| Crystal | Space group | System | Method | Volume per atom [Å3/atom] |
|---|---|---|---|---|
| MgO₂ | #136 | - | DFT-PBE | 12 |
| CoPt₃Al₆ | #156 | biaxial ε∥ = +2.4%, (0001) plane | EAM (force field) | 16 |